compound  theory  remark  dTS(Sc-Cl), breaking bond [angstrom]  Cl-Al separation at the saddle point for the nascent bond [angstrom]  ν‡ (magnitude of the imaginary frequency, fixed slab) [cm⁻¹]  net Bader charge on the adsorbate in the activated complex [e]  zero-point energy correction to the forward activation energy [eV]
ScCl₃* + AlI₂* → AlClI₂* + ScCl₂* step on the (111) surface of Al₃Sc with mixed Al/Sc termination  rev-vdW-DF2  the barrier may be too low, as DFT didn't follow the whole path  2.91  2.51  28  -1.10  -0.01